First-principles data

initially clean wurtzite ZnO (10-10) with 4.5 O per nm² replaced by Cl at 2 Cl per O, 1.34 nm² cell; r²SCAN+rVV10 (remark: a rebuilt layer, which a real surface needn't reach); mean Bader charge of added Cl bonded to 2 Zn -0.60 e; mean Cl-Zn bond distance for added Cl coordinated to 2 Zn 2.291 Å
gaseous TMCTS, name: 2,4,6,8-tetramethylcyclotetrasiloxane; ωB97X-D3(BJ); vibrational zero-point energy 5.629 eV
non-crystalline InGaZnO4, O atom (bonded to 2 Ga and 1 Zn; 3.06 Å from the defect) at interstitial H (charge -1; as H on metal; nearest metals Ga at 1.7 Å, Zn at 1.7 Å, Ga at 3.0 Å, In at 3.3 Å and Ga at 3.4 Å); r2SCAN (remark: such values missed their lab check; a learned potential made the glass; the structure isn't a minimum in HSE06; usually not the lowest form at this charge; the sign means little, as η is near 1); ¹⁷O C_Q 3.33 MHz; EFG asymmetry parameter η 0.96
a-Si3N4 with an areal density of 4.3 per nm² for NH2 and 4.3 per nm² for NH, reaction [C2F3O2]* + Ru(tmm)(CO)3 → [C2F3O2]Ru(tmm)(CO)2* + CO (Ru(tmm)(CO)3 = tricarbonyl(trimethylenemethane)ruthenium) at a full inhibitor layer of CF3COOH (bound by CF3COOH + NH2* → C2O2F3* + NH3; 3.4 per nm²), less one molecule per cell,, 1.16 nm² cell; r²SCAN+rVV10 (remark: not checked against measurements; its edge-sharing tetrahedra may be unusually reactive; one patch of a glass that a learned potential made; the slab has a lower form); energy of the adsorbed products relative to the separated reactants 0.96 eV
single gas-phase pair of neutral He and Se atoms, lowest electronic state found, head-on collision, by centre-of-mass energy; scalar-relativistic r²SCAN (remark: not checked against measurements); closest-approach distance at 1000 eV 0.2337 Å; closest-approach distance at 3000 eV 0.1336 Å
non-crystalline In2O3, O atom (bonded to 3 In; 3.98 Å from the defect) at interstitial H (charge +1; as a hydroxyl; nearest metals In at 2.7 Å, In at 2.7 Å, In at 2.8 Å, In at 3.1 Å and In at 3.3 Å); LAK on r²SCAN geometries (remark: such values missed their lab check; a learned potential made the glass; includes a lasting rearrangement of the glass); ¹⁷O C_Q 4.08 MHz
α-quartz SiO2 (space group P3221), P on Si's site next to interstitial O, charge 0, spin 1/2, about C2 symmetry, nucleus: Si with 4 O at 1.61 to 1.62 Å, 3.26 Å from the atom with the most spin, mean of 2 alike; DD-PBE0 on HSE06 geometries (remark: the isotropic part lacks core polarization); ²⁹Si isotropic hf coupling (A_xx + A_yy + A_zz)/3 -0.01 MHz; ²⁹Si anisotropic HFCC A_aniso (A∥ = A_iso + 2A_aniso) -0.38 MHz
hexagonal Al0.67Sc0.33N (layered, basal planes fixed flat) with 18.8% Ca cation-site occupancy and a compensating N-site vacancy fraction of 6.25%, stress-free, one quasi-random Al23Sc16Ca9N45 cell; r2SCAN (remark: not checked against measurements); a-axis lattice constant 3.565 Å; c lattice parameter 4.466 Å
gas-phase dissociative electron attachment e⁻ + MeNH2 → CH2NH2⁻ + H, parent molecule: methylamine; ωB97M-V//ωB97X-D3(BJ) (remark: not checked against measurements); minimum energy thermochemically required for the reaction at 0 K 4.44 eV
B3 aluminum phosphide, Cu interstitial (Cu_i), charge +1; HSE06; onsite force constant Φ_ii of the copper atom along any direction 3.4 eV/Å²
reaction chd* → cyclo[CH2CHCHCHCHCH]* + H* on Si-terminated tetragonal MoSi2(112), chd: 1,3-cyclohexadiene; harmonic transition-state theory on RPBE//rev-vdW-DF2; log10 of the forward rate constant in s⁻¹ at 200 °C 1.2; log10 of the forward rate constant in s⁻¹ at 300 °C 3.5; log10 of the forward rate constant in s⁻¹ at 400 °C 5.1; log₁₀(k_−1/s⁻¹), reverse step, per site with θ = 1 for each reacting adsorbate, T = 300 °C 4.2; log10 of the probability of reaction per surface impingement from the gas at 300 °C -8.0
N at 12.3 atoms per nm² sandwiched between hcp Ru(0001) leads, listed from the bottom up, close-packed rows parallel; RPBE (remark: the same calculation in r2SCAN missed its lab check; an idealized interface); work of separation at the weakest cut 1.54 J/m²
gaseous Mo(CO)2(NO), name: dicarbonyl(nitrosyl)molybdenum; ωB97X-D3(BJ); net atomic charge of molybdenum in the Hirshfeld scheme 0.49 e; Hirshfeld q_min(CO ligand) -0.16 e; highest Hirshfeld charge on any carbonyl ligand -0.12 e; Hirshfeld charge on the nitrosyl ligand -0.22 e; Hirshfeld spin population on the Mo atom 0.31; min. Hirshfeld spin pop., single carbonyl ligand 0.06
Mo3Al (space group Pm-3n, cubic), one Cl atom captured by the Mo monovacancy, Cl next to 3 Al and 6 Mo, including the vacancy's formation, Cl taken from HCl with release of H2, removed Mo referred to the pure element; RPBE on rescaled r²SCAN geometries (remark: not checked against measurements); solution energy without ZPE correction 4.92 eV; dissolution energy with r2SCAN zero-point correction 4.91 eV
reaction cyclo[CH(Si)CHCHCHCH]* → (Cp)* + Si* on Ru/Si-terminated CsCl-type RuSi(110); optB88-vdW//rev-vdW-DF2 (remark: not checked against measurements); surface reaction energy ΔE, each adsorbate in its own cell 0.29 eV
MoP (space group P-6m2), free-standing 1.12 nm thick (10-10) film, 8 atomic layers, unlike faces with the top one P-terminated, with 9.7 Cl atoms/nm² adsorbed in an ordered layer on the top face, 300 K, current along [0001]; RPBE on rescaled r²SCAN geometries (remark: not checked against measurements; the adsorbed atoms are so close that they probably repel and overlap); ballistic conductance per unit width 7.17 G₀/nm; ballistic conductance per unit area 0.492 ×10¹⁵ S/m²; specific ballistic conductance (G/A) divided by its bulk value 0.668; conductivity ratio σ/σ_bulk assuming equal, constant relaxation times 0.381; G_bal/G_bal,clean along the same crystal direction 0.849
scission of SiHF2* into SiF2* and H* on the (100) face of the δ phase of Ni2Si terminated by Ni (axes b < a < c); harmonic transition-state theory on RPBE//rev-vdW-DF2; log10 of the forward rate constant in s⁻¹ at 200 °C 10.0; log10 of the forward rate constant in s⁻¹ at 300 °C 10.7; log10 of the forward rate constant in s⁻¹ at 400 °C 11.2
amorphous Si40O70 (SiOₓ, x = 1.75), reaction Si-O + NH3 → Si-NH2 + H-O of one molecule with one Si-O bond, at one 1.63 Å bond picked as typical, with the attacked Si bonded to 3 O and 1 Si, and the leaving O to 2 Si at an angle of 144° to the bond; rev-vdW-DF2 on r²SCAN+rVV10 geometries (remark: barely checked against measurements; the glass is a bond-switching model; probably about 0.2 eV too low, to judge by coupled cluster on molecules); transition-state energy relative to the gas-phase molecule and pristine glass 2.01 eV; transition-state energy above the molecule's lowest state beside the bond 2.50 eV
a-InZnO (In:Zn = 1:3), In atom (with a share of the trapped electrons; neighbours O at 2.05, 2.12, 2.14 and 2.41 Å; nearest metal Zn at 2.90 Å; 1.98 Å from the defect) at an O vacancy (charge 0; the missing O was bonded to 1 In and 3 Zn; nearest metals Zn at 1.7 Å, Zn at 1.8 Å, In at 2.0 Å, Zn at 2.4 Å and In at 3.3 Å); HSE06 ΔSCF on r²SCAN geometries (remark: not checked against measurements; a learned potential made the glass); In 3d core-level shift (CLS) from the mean In binding energy in the pristine film -0.07 eV
the aqueous half-reaction [WO(OH)2(H2O)3]²⁺ + e⁻ ⇌ [WO(OH)2(H2O)3]⁺; ωB97M-V/C-PCM//B3LYP-D4 with no outer waters and a literature proton hydration energy (remark: the same calculation in ωB97M-V/SMD missed its lab check); E°_red (vs. SHE) 1.06 V
molybdenum (space group Im-3m, cubic), substrate-free layer, 0.73 nm thick, parallel to the (111) plane, 8 atomic layers, with 5.8 F atoms/nm² adsorbed in an ordered layer on the top face, 300 K, current along [1-21]; RPBE on rescaled r²SCAN geometries (remark: not checked against measurements); ballistic conductance per unit width 5.79 G₀/nm; ballistic conductance per unit area 0.613 ×10¹⁵ S/m²; specific ballistic conductance (G/A) divided by its bulk value 0.506; conductivity ratio σ/σ_bulk assuming equal, constant relaxation times 0.158; G_bal/G_bal,clean along the same crystal direction 0.805
polar orthorhombic (Pca21) Hf0.5Zr0.5O2 with La on 6.25% of the cation sites and compensating vacancies on 1.56% of the O sites, (001) film at -1% biaxial strain, one quasi-random Hf15Zr15La2O63 cell, uniform polarization reversal with oxygen crossing the cation planes, through Pbcm; r2SCAN (remark: not checked against measurements); switching barrier E_b 144.3 meV per formula unit; end-point energy difference of the switching path (final minus initial) at fixed dopant arrangement 5.1 meV per formula unit; P_s along c (ΔP/2) 65.9 μC cm⁻²
amorphous In-Zn oxide (In:Zn = 1:1), Zn atom (neighbours O at 1.95, 1.99 and 2.05 Å; H at 1.64 Å; nearest metal In at 2.87 Å; 1.64 Å from the defect) at interstitial H (charge -1; as H on metal; nearest metals Zn at 1.6 Å, In at 2.1 Å, In at 2.3 Å, Zn at 2.6 Å and Zn at 3.1 Å); HSE06 on r²SCAN geometries (remark: such values missed their lab check; a learned potential made the glass; usually not the lowest form at this charge; includes a lasting rearrangement of the glass); ⁶⁷Zn NQCC (C_Q) 18.2 MHz; EFG asymmetry parameter η 0.76
acid-mediated hydrolysis of the silicon–chlorine bond by aqueous H3O⁺ on a halogen-etched silicon surface modeled as a SiH2(SiH3)–Cl cluster, 3 further explicit waters, etchant at 1 mol/L, associative path; DLPNO-CCSD(T)/CBS//B3LYP-D4 plus ωB97M-V/SMD solvation (remark: this method missed its lab check; no saddle was found, so a constrained structure stands in for it; probably too high, as the hydronium must stay beside the bond); activation free energy from the separated reactants to the first transition state (Si–O bond formation) at 25 °C 57.2 kJ/mol